| Compound | Space group | Case | Functional | Remark | Result |
|---|---|---|---|---|---|
| YAu4 (100) | C2/m | 10.0 Å film | rMS-RPBEl | - | density of states within about 0.2 eV of the Fermi level 0.390 states/eV per atom |
| Au8Ag3Ga2 (110) | Cmmm | 20.9 Å film | BEEF-vdW | - | work function 4.83 eV |
| Co3Ni2Si10 | I4/mmm | - | HSE06 hybrid DFT | - | formation energy -0.39 eV/atom |
| Co2AuCu3Sn6 (11-20) | P312 | 10.6 Å film | HSE06 hybrid DFT | - | work function 4.42 eV |
| Ti3Ir2Zn3 | P-62m | (10-10) surface, 18.1 Å film | r2SCAN+SOC | - | calculated band gap 0.00 eV |
| LaAu2ZnAl2 | C2/m | Ga-on-Au substitution (Ga_Au), 1 in 8 | r2SCAN meta-GGA | doubtful: the result may have an error that comes from the set-up or the analysis | mean distance from the doped site to its 7 nearest neighbours 2.839 Å |
| Hf4Zr3C2N5 | I4mm | O substituting for C (next to 6 Hf), 25% O | r2SCAN meta-GGA | - | lattice constant a 3.234 Å; lattice constant c 32.11 Å; mean distance from the doped site to its 6 nearest neighbours 2.320 Å; change in volume per atom -0.443 % |
| ordered MoS0.75Se0.5Te0.75 | Pm | neutral S-on-Te antisite defect (S_Te) (site 3 of 3), 24-atom cell, from the pure elements | rVV10 | - | formation energy -1.07 eV |
| Ta3W2Mo3 | R-3m | neutral vacant Ta site (Vac_Ta), 32-atom cell, from the pure elements | HSE06 hybrid DFT | doubtful: it includes the strain energy of another functional's geometry | formation energy 5.58 eV |
| AuAgIn | I4mm | (110) surface, 15.2 Å film | MACE-MPA-0 (machine-learned potential) | - | surface energy 0.42 J/m2 |
| CsKAgSb | Ama2 | neutral vacant K site (Vac_K), 32-atom cell | DFT (PBEsol) | doubtful: the moment doesn't fit the electron count, so bands are partly filled on this k-mesh | net spin moment of the cell 0.637 μB; largest spin moment on one atom 0.081 μB |
| Sc3Cu3SeS5 | P31m | - | MACE-MPA-0 (machine-learned potential) | - | formation energy -1.25 eV/atom |
| ZrCrB | P4/nmm | - | DFT-LDA | - | volume 12.2 Å³/atom |
| Mg2Cd2AsSe2I | P1 | - | SCAN0 | doubtful: it includes the strain energy of another functional's geometry | energy of mixing from Cd4AsSe2I and Mg4AsSe2I in the I-4 structure -7.882 meV/atom |
| TaMoO4 (110) | I4_1md | 4.9 Å film | MS0 | - | work function 5.43 eV |
| tantalum disilicide | P3_212 | vanadium-on-Si substitution, 1 in 18 | r2SCAN+SOC | - | substitution energy 1.24 eV |
| In3GaP2Sb2 | P1 | Zn substituting for Ga, 1 in 4 | r2SCAN+D3(BJ)-ATM+SOC | doubtful: it includes the strain energy of another functional's geometry | substitution energy 0.30 eV |
| Hf4ZrCu | P4/mmm | - | AM05 | - | density of states within about 0.4 eV of the Fermi level 1.060 states/eV per atom |
| Cs2InBr5 | P4/mmm | - | B3LYP | - | shear modulus (Hill average) 3.19 GPa; Young's modulus (Hill average) 8.40 GPa; elastic constant C11 13.51 GPa; elastic constant C12 1.18 GPa; elastic constant C13 3.97 GPa; elastic constant C33 28.68 GPa |
| ordered Cs0.5Rb0.5AuS2 | P4/m | - | PET-MAD-S 1.6 (machine-learned potential) | - | formation energy -0.73 eV/atom |
| TaBSe | R-3m | - | r2SCAN meta-GGA | - | density of states within about 0.2 eV of the Fermi level 0.175 states/eV per atom |
| In5Ga3Se8 | Pm | S substituting for Se (site 8 of 8), 6.25% S | r2SCAN+D3(BJ) | doubtful: differences from other cells or methods may come from unequal k-meshes, smearings or other settings | lattice constant a 6.775 Å; lattice constant b 3.905 Å; lattice constant c 16.59 Å; change in volume per atom -0.656 % |
| Ba2PtInO6 | Fm-3m | neutral B interstitial (B_i), 30-atom cell, from the pure elements | DFT-LDA | doubtful: it includes the strain energy of another functional's geometry | formation energy -1.30 eV |
| NiCo2S4 | I41/amd | In substituting for Ni, 1 in 4 | DFT (PBEsol) | - | substitution energy 0.95 eV |